Computed values

| formula | space group | case | method | lattice constant a [angstrom] | c lattice constant [angstrom] | average nearest-neighbor distance at the 6-coordinate dopant site [angstrom] | per-atom volume change ΔV/V_0 [%] |
|---|---|---|---|---|---|---|---|
| SrBi2O6 | P-31m | Ru substituting for Bi, 6.25% Ru | HSE | 5.519 | 5.389 | 1.945 | -0.856 |